Calculated properties

* Al0.25Ga0.75N grown pseudomorphically on GaN(0001), Al atom (bonded to 3 N at 1.85 Å; 2.1 Å from the defect's centre; 1.4 Å into the Al0.25Ga0.75N from the interface at the Ga face (0001) of GaN) at an N vacancy (charge +1; 3.5 Å into the Al0.25Ga0.75N from the interface at the Ga face (0001) of GaN) in a stack: HSE06 ΔSCF (remark: atoms' shifts narrowly missed their lab check; one small model of the interface; the alloy is an ordered stand-in; the frozen core made Al's shifts 12% off in test molecules) Al 2p core-level shift (CLS) from the mean binding energy inside the Al0.25Ga0.75N in the absence of the defect 0.94 eV
* Al2O3 on InGaZnO4 (both amorphous), Al atom (bonded to 3 O at 1.70 to 1.81 Å and 1 N at 1.86 Å; bonded to the added N; 2.0 Å into the amorphous Al2O3 from the interface) at an O vacancy with added N (charge 0; spin moment 1 μB; 1.4 Å into the amorphous Al2O3 from the interface) in a stack: HSE06 ΔSCF (remark: atoms' shifts narrowly missed their lab check; one small model of the interface; the mean of any spin-split line; the frozen core made Al's shifts 12% off in test molecules) core-level shift (CLS) of Al 2p from its mean binding energy inside the pristine (defect-free) amorphous Al2O3 -0.51 eV
* Al2O3 on SiO2 (both amorphous), Al atom (bonded to 1 H at 1.68 Å and 4 O at 1.78 to 1.96 Å; bonded to the added H; 1.6 Å into the amorphous Al2O3 from the interface) at interstitial H (charge -1; 2.2 Å into the amorphous Al2O3 from the interface) in a stack: r2SCAN ΔSCF on HSE06 geometries (remark: atoms' shifts narrowly missed their lab check; one small model of the interface; includes a wider rearrangement of the stack; the frozen core made Al's shifts 12% off in test molecules) Al 2p CLS vs. the same atom with the defect absent -0.79 eV